r2SCAN gives Sc<sub>3</sub>InAlN<sub>5</sub> [R3m] (at p = 4 GPa) a mean atomic volume of 10.9 A^3/atom.